Calculated properties

crystal  symmetry  case  functional  result
C4F12P2  P-1  -  HSE06+D3(BJ)  formation energy -1.49 eV/atom
Al4NAs2Sb  I-4  lattice parameters set to Ga4NAs2Sb values  HSE06  calculated Eg 0.67 eV
AlMgIr2  P4/mmm  -  PBEsol  average volume per atom 13.9 Å3/atom
ZnCa2O2I2  C2/m  -  PET-MAD-S 1.6 (machine-learned potential)  average volume per atom 23.3 Å3/atom
Hf4N3O  Cmmm  -  HSE03+SOC  calculated Eg 0.00 eV
titanium(III) nitride (TiN)  -  ε_biax = +2% in the (111) plane  PBEsol  DOS within ~0.2 eV of EF 0.420 states/eV per atom; average Fermi velocity 6.981 10⁵ m/s; energy difference ΔE with respect to the unstrained lattice 12.79 meV/atom; ⟨σ∥⟩ (tension positive) 11.04 GPa
Al2GaSb3  Imm2  -  PBEsol  formation energy -0.11 eV/atom
molybdenum(VI) sulfide (MoS3)  Imma  -  PBEsol  average volume per atom 18.6 Å3/atom